high-temperature tetragonal niobium oxyphosphate
functional: DFT-PBEsol
calculated band gap: 3.28 eV

rhombohedral calcium uranate
functional: hybrid DFT (HSE06)
calculated band gap: 3.83 eV